DFT results

CCSD(T)//ωB97X-D3(BJ) gives the gas-phase dissociative electron attachment e⁻ + PHCl → PH + Cl⁻ (remark: not checked against measurements) a thermochemical threshold energy at 0 K of -0.30 eV.
ωB97M-V//ωB97X-D3(BJ) predicts that the TaCl₄(OH₂) + Cl⁺ + 2e⁻ channel in the electron ionization of gas-phase TaCl₅(OH₂) (remark: not checked against measurements) has a thermochemical threshold energy at 0 K of 16.53 eV.
r²SCAN-D4//ωB97X-D3(BJ) predicts that gas-phase negative ion formation via e⁻ + RhS₂ → RhS + S⁻ (remark: not checked against measurements; a ground state's spin is unsure; a species has a lower, rearranged form) has a thermochemical threshold energy at 0 K of 1.64 eV.
PBE0-D3(BJ)//ωB97X-D3(BJ) predicts that gas-phase negative ion formation via e⁻ + WCl₅(OH) → WCl₄(OH) + Cl⁻ (remark: not checked against measurements) has a thermochemical threshold energy at 0 K of -1.36 eV.
ωB97M-V//ωB97X-D3(BJ) predicts that gas-phase negative ion formation via e⁻ + SeHF → SeH + F⁻ (remark: not checked against measurements) has a thermochemical threshold energy at 0 K of -0.07 eV.
ωB97M-V//ωB97X-D3(BJ) predicts that the gas-phase ion-pair formation e⁻ + GaH3(NMe3) → GaH3⁻ + NMe3⁺ + e⁻ (remark: not checked against measurements) has a thermochemical threshold energy at 0 K of 8.53 eV.
r²SCAN-D4//ωB97X-D3(BJ) predicts that the gas-phase dissociative electron attachment e⁻ + triaz → (CH3)2CHNNN + iPr⁻ (parent molecule: the neutral radical of the 1,3-diisopropyltriazenido ligand) (remark: not checked against measurements) has a thermochemical threshold energy at 0 K of 0.96 eV.
B2GP-PLYP-D3(BJ)//ωB97X-D3(BJ) gives the gas-phase dissociative electron attachment e⁻ + W(NtBu)2(NMe2) → W(NtBu)(NMe2)⁻ + NtBu (remark: not checked against measurements; a ground state's spin is unsure) a thermochemical threshold energy at 0 K of 5.12 eV.
ωB97M-V//ωB97X-D3(BJ) gives the gas-phase dissociative ionization e⁻ + CrO2Me2 → Cr(O)Me2⁺ + O + 2 e⁻ (remark: not checked against measurements; unsure, as CCSD(T) disagrees; the double hybrid and the other functionals disagree) a thermochemical threshold energy at 0 K of 13.25 eV.
PBE0-D3(BJ)//ωB97X-D3(BJ) gives the gas-phase dissociative electron attachment e⁻ + MoO2Cl(NEtMe) → MoOCl(NEtMe)⁻ + O (remark: not checked against measurements) a thermochemical threshold energy at 0 K of 5.15 eV.
ωB97M-V//ωB97X-D3(BJ) gives the ZnH + F⁺ + 2e⁻ channel in the electron ionization of gas-phase ZnHF (remark: not checked against measurements) a thermochemical threshold energy at 0 K of 22.91 eV.
B2GP-PLYP-D3(BJ)//ωB97X-D3(BJ) gives the gas-phase dissociative ionization e⁻ + AlCl2(NHtBu) → AlCl2⁺ + NHtBu + 2 e⁻ (remark: not checked against measurements) a thermochemical threshold energy at 0 K of 12.12 eV.
PBE0-D3(BJ)//ωB97X-D3(BJ) predicts that the gas-phase dissociative ionization e⁻ + Sn(nBu)Cl3 → SnCl3 + nBu⁺ (rearranged) + 2 e⁻ (remark: not checked against measurements) has a thermochemical threshold energy at 0 K of 9.77 eV.
r²SCAN-D4//ωB97X-D3(BJ) predicts that the gas-phase dissociative ionization e⁻ + CH2CHO → CHCHO⁺ (rearranged) + H + 2 e⁻ (parent molecule: vinoxy radical) (remark: not checked against measurements) has a thermochemical threshold energy at 0 K of 11.04 eV.
r²SCAN-D4//ωB97X-D3(BJ) gives the gas-phase dissociative electron attachment e⁻ + ZnMe(dmae) → Zn(dmae) + CH3⁻ (dmae: 2-dimethylaminoethoxo) (remark: not checked against measurements) a thermochemical threshold energy at 0 K of 3.09 eV.
r²SCAN-D4//ωB97X-D3(BJ) predicts that gas-phase negative ion formation via e⁻ + TiF₄(C₂H₄) → TiF₃(C₂H₄) + F⁻ (remark: not checked against measurements) has a thermochemical threshold energy at 0 K of 2.06 eV.
r²SCAN-D4//ωB97X-D3(BJ) predicts that the gas-phase ion-pair formation e⁻ + AlF2(NH2) → AlF2⁺ + NH2⁻ + e⁻ (remark: not checked against measurements) has a thermochemical threshold energy at 0 K of 12.62 eV.
PBE0-D3(BJ)//ωB97X-D3(BJ) gives gas-phase dissociative attachment (e + SiO(OH)₂ → OH⁻ + SiO(OH)) (remark: not checked against measurements) a thermochemical threshold energy at 0 K of 3.63 eV.
B2GP-PLYP-D3(BJ)//ωB97X-D3(BJ) predicts that e + V(NH₂)₄ → NH₂ + V(NH₂)₃+ + 2e (dissociative ionization, gas phase) (remark: not checked against measurements) has a thermochemical threshold energy at 0 K of 10.14 eV.
B2GP-PLYP-D3(BJ)//ωB97X-D3(BJ) gives the LuF₂ + F⁺ + 2e⁻ channel in the electron ionization of gas-phase LuF₃ (remark: not checked against measurements) a thermochemical threshold energy at 0 K of 23.78 eV.
r²SCAN-D4//ωB97X-D3(BJ) predicts that electron-impact ion-pair formation from gas-phase PtCl₂(CO)₂ giving PtCl(CO)₂⁺ and Cl⁻ (remark: not checked against measurements) has a thermochemical threshold energy at 0 K of 8.31 eV.
r²SCAN-D4//ωB97X-D3(BJ) predicts that the gas-phase dissociative ionization e⁻ + Ir(Me-amd)(CO) → Ir(Me-amd)⁺ + CO + 2 e⁻ (Me-amd: N,N'-dimethylacetamidinato) (remark: not checked against measurements) has a thermochemical threshold energy at 0 K of 9.50 eV.
B2GP-PLYP-D3(BJ)//ωB97X-D3(BJ) predicts that the ionizing electron–molecule collision e + Nb(OH) → OH + Nb⁺ + 2e in the gas phase (remark: not checked against measurements; an atom's spin-orbit lowering may be too small) has a thermochemical threshold energy at 0 K of 11.44 eV.
r²SCAN-D4//ωB97X-D3(BJ) predicts that gas-phase negative ion formation via e⁻ + AlF₂(NH₂) → AlF(NH₂) + F⁻ (remark: not checked against measurements) has a thermochemical threshold energy at 0 K of 3.34 eV.